First-principles data

We ran GGA-PBE on tetragonal TiSi2C3 (I-4m2) and found that its directional harmonic mean hole mass ⟨1/mh*⟩⁻¹ is 0.721 m_0.